Computed values

FeCoNi intermetallic in P3m1
functional: EAM (force field)
elastic constant C$_{44}$: 41.44 GPa
Hill-averaged Poisson ratio: 0.373
polycrystalline longitudinal elastic wave velocity v$_{l}$: 4.958 km/s
v$_{t}$ (polycrystal): 2.234 km/s
Debye temperature Θ$_{D}$ from the average sound velocity: 333.9 K
measured: FeCoNi (Fm-3m): Poisson's ratio = 0.35 (polycrystal)

TaNbCo4 in F-43m, Ni substituting for Co, 1 in 16
functional: DFT-PBEsol
ΔE$_{sub}$: -0.04 eV

L12 Fe3Pd in Pm-3m, (111) surface, 6.4 Å film
functional: r²SCAN+rVV10
near-Fermi-level density of states (DOS, window half-width ≈ 0.2 eV): 1.049 states/eV per atom
near-E$_{F}$ spin polarization: -84.31 %
highest spin magnetic moment among all atomic sites: 3.069 Bohr magnetons

Cd4 S1 Se3 in P-43m
functional: DFT-PBEsol
volume per atom: 27.3 Å³/atom

S1 Se3 W2 in Cm, 2D slab, 2-layer
functional: DFT (LDA)
remark: doubtful
ionization potential: 5.26 eV

cubic BN, oxygen replacing nitrogen, 1 in every 27 substituted
functional: SevenNet-l3i5 (machine-learned potential)
ΔE$_{sub}$: -1.18 eV

SrHg intermetallic in Pm-3m, (110) face, 11.4 Å thick layer
functional: DFT-PBEsol
near-Fermi-level density of states (DOS, window half-width ≈ 0.2 eV): 0.847 states/eV per atom

hafnium zirconium nitride HfZr$_{2}$N$_{3}$ in P-3m1
functional: MACE-MPA-0 (machine-learned potential)
lowest Γ-point phonon frequency excluding acoustic modes (imaginary reported as negative): 94.69 cm-1

Sc2CuAg in Fm-3m
functional: DFT-PBE
mixing enthalpy with respect to Pm-3m ScAg and Pm-3m ScCu: 24.11 meV atom⁻¹
Hill-averaged Poisson ratio: 0.326
polycrystalline longitudinal elastic wave velocity v$_{l}$: 4.769 km/s
v$_{t}$ (polycrystal): 2.423 km/s
Debye temperature Θ$_{D}$ from the average sound velocity: 304.0 K

Cd2MgS3 in P3m1, (11-20) surface, 4.1 Å film
functional: TPSS
remark: doubtful: it includes the strain energy of another functional's geometry
surface energy: 0.35 J m-2

lithium titanium oxide LiTi$_{2}$O$_{4}$ in I4$_{1}$/amd, neutral lithium vacancy, 28-atom supercell
functional: GFN1-xTB (tight binding)
near-Fermi-level density of states (DOS, window half-width ≈ 0.4 eV): 0.424 states/eV per atom

WC-type NbN in P-6m2, (11-20) face, 5.8 Å thick layer
functional: PW91
work function φ: 3.62 eV
measured: NbN (phase not stated): work function = 3.92 eV

B2 FeAl
functional: BLYP
remark: doubtful: it includes the strain energy of another functional's geometry
heat of formation: -0.33 eV per atom
measured: formation enthalpy = -50 kJ/mol, or -0.26 eV/atom (B2)

indium gallium selenide InGa$_{3}$Se$_{4}$ in P3m1, neutral gallium vacancy (site 1 of 3), 32-atom supercell, elemental reference states
functional: MACE-MPA-0+D3(BJ) (machine-learned potential)
energy of formation: 2.41 eV

magnesium cadmium zinc telluride MgCdZn$_{2}$Te$_{4}$ in Cm, (010) face, 6.7 Å thick layer
functional: DFT-PBE
electron affinity χ: 3.58 eV

ZrTiV2Si8 in C222
functional: DFT-PBEsol
volume per atom: 13.7 Å³/atom

w-InN, (10-10) face, 12.3 Å thick layer
functional: PBE+D3
surface energy: 1.43 J m-2

I2 Mo1 P2 Re1 in Pmc2$_{1}$
functional: rev-vdW-DF2
volume per atom: 22.1 Å³/atom

fcc Al, (001) face, 10.0 Å thick layer
functional: WC
remark: doubtful: it includes the strain energy of another functional's geometry
surface energy: 1.06 J m-2
measured: Al (Fm-3m): mean surface energy = 1.08 J/m² (polycrystal)

HfZr2CN2 in P-3m1
functional: DFT-PBEsol
lattice parameter a: 3.238 Å
cell length c: 7.925 Å

Al4 As3 P1 in Amm2, neutral arsenic vacancy (site 2 of 2), 32-atom supercell
functional: DFT-HSE06
computed largest spacing between adjacent energy levels near the Fermi level: 1.213 eV
computed electronic gap between occupied and empty levels: 0.000 eV

B2 CoAl, (110) face, 10.0 Å thick layer
functional: DFT (LDA)
work function φ: 5.03 eV

hafnium oxide HfO$_{2}$ in Pca2$_{1}$
functional: GLLB-SC
computed electronic band gap: 7.51 eV
measured: HfO2 (phase not stated): band gap = 5.5 eV

InGa3S4 in P3m1
functional: DFT-HSE06
computed largest spacing between adjacent energy levels near the Fermi level: 2.214 eV
computed electronic gap between occupied and empty levels: 2.214 eV

lithium zinc cadmium phosphide Li$_{2}$ZnCdP$_{2}$ in P-4m2, lead replacing lithium (4-fold site), with 6.25% lead
functional: DFT-PBE
lattice parameter a: 4.258 Å
cell length c: 6.049 Å
⟨d$_{NN}$⟩ (dopant site, 4-fold coordination): 2.753 Å
ΔV/V (per-atom volumes): 4.512 %

potassium nickel selenide KNi$_{2}$Se$_{2}$ in I4/mmm, (101) face, 11.1 Å thick layer
functional: DFT-PBEsol
near-Fermi-level density of states (DOS, window half-width ≈ 0.2 eV): 1.069 states/eV per atom

pyrite FeS$_{2}$ in Pa-3
functional: DFT (LDA)
lattice parameter a: 5.286 Å
ρ: 5.394 g/cm^3
average nearest-neighbor distance: 2.183 Å
shortest interatomic contact: 2.173 Å
measured: a = 5.418 Å (pyrite), density = 4.9 g/cm³ (pyrite, natural mineral)

As1 Br1 Ta1, germanium replacing arsenic in a sheet, with 25% germanium
functional: DFT-PBE
distance between the outermost atomic planes: 4.215 Å
⟨d$_{NN}$⟩ (dopant site, 3-fold coordination): 3.100 Å
per-atom area change ΔA/A$_{0}$: -8.601 %

D022 TaAl$_{3}$, (100) face, 5.8 Å thick layer
functional: DFT-PBE
work function φ: 4.38 eV
measured: TaAl3 (phase not stated): work function = 3 eV (1500 K, approximate)

As4 Eu3 P2 Zn6 in C2/m
functional: DFT-PBEsol
P–neighbour distance averaged over the 4 closest atoms: 2.439 Å
As–neighbour distance averaged over the 4 closest atoms: 2.522 Å

C1 Hf3 N2 in P-3m1, neutral nitrogen vacancy, 24-atom supercell, elemental reference states
functional: PET-OMAD-S (machine-learned potential)
energy of formation: 3.85 eV

bromellite (BeO), (11-20) face, 13.5 Å thick layer
functional: PBE0@PBE
ionization potential: 9.05 eV